Rh (Fm-3m), in uniaxial strain normal to (110), lateral lattice held / DFT-r2SCAN (remark: run without spin, though a magnetic state lies lower at the highest stress) / stiffness of the softest long-wavelength acoustic mode at a tensile strain of 6%: 72.1 GPa / stiffness of the softest long-wavelength acoustic mode at a tensile strain of 9%: 32.8 GPa
cubic GaP (F-43m), (111)[11-2] shear loading, all other σij = 0 / DFT-r2SCAN / stiffness of the softest long-wavelength acoustic mode at a shear strain of 31.5%: 6.2 GPa
cubic RuSi (Pm-3m), uniaxial strain ⊥ (111), zero transverse strain / DFT-r2SCAN (remark: past the first instability in r2SCAN) / stiffness of the softest long-wavelength acoustic mode at a tensile strain of 9%: 48.6 GPa / stiffness of the softest long-wavelength acoustic mode at a tensile strain of 12%: 36.6 GPa / stiffness of the softest long-wavelength acoustic mode at a tensile strain of 21%: 3.2 GPa